r2SCAN meta-GGA predicts that Sn2SiGe3 (space group Cm) (uniaxial strain ∥ [010]: +1%) has a longest distance from Ge to its first shell of neighbours of 2.693 Å and a mean transverse strain of -0.198 %. PBE+D3(BJ) gives GeF2 (space group Pnma) (-1.5% biaxial strain in the (010) plane) a longest distance from Ge to its first shell of neighbours of 2.000 Å and a strain normal to the (010) plane of 0.642 %. r2SCAN meta-GGA gives Si3GeSn2 (space group Imm2) (uniaxial strain ∥ [001]: -1.6%) a longest distance from Ge to its first shell of neighbours of 2.599 Å. DFT (PBE) predicts that GeCO4 (space group C2) (external pressure of 5 GPa) has a longest distance from Ge to its first shell of neighbours of 1.828 Å and a change in volume of -13.97 %. DFT (PBE) gives SiGe (space group P1) (external pressure of 5 GPa) a longest distance from Ge to its first shell of neighbours of 2.475 Å and a change in volume of -6.207 %. DFT (PBE) predicts that Sr6SiGeO2 (space group Pmma) (under biaxial strain of +2.4% in the (001) plane) has a longest distance from Ge to its first shell of neighbours of 3.339 Å and a strain normal to the (001) plane of -1.268 %. DFT (PBEsol) predicts that PdPtGeSi (space group Pm) (external pressure of 2.5 GPa) has a longest distance from Ge to its first shell of neighbours of 2.905 Å and a change in volume of -1.440 %. DFT (PBEsol) predicts that SnSi3C2Ge2 (space group Pmm2) (-0.75% uniaxial strain along [010]) has a longest distance from Ge to its first shell of neighbours of 2.435 Å and a mean transverse strain of 0.238 %. r2SCAN meta-GGA gives the scandium cobalt germanide Sc3Co2Ge3 (space group Cmcm) (under biaxial strain of -2% in the (001) plane) a longest distance from Ge to its first shell of neighbours of 2.470 Å and a strain normal to the (001) plane of 1.769 %. r2SCAN meta-GGA predicts that GeSi2O6 (space group C222) (uniaxial strain ∥ [001]: +1%) has a longest distance from Ge to its first shell of neighbours of 1.728 Å and a mean transverse strain of -0.432 %. DFT (PBEsol) gives Li4GeO4 (lithium orthogermanate) (space group P-1) (under biaxial strain of +2% in the (001) plane) a longest distance from Ge to its first shell of neighbours of 1.795 Å and a strain normal to the (001) plane of -1.166 %. DFT (PBEsol) gives SnGeSi4 (space group Imm2) a longest distance from Ge to its first shell of neighbours of 2.421 Å.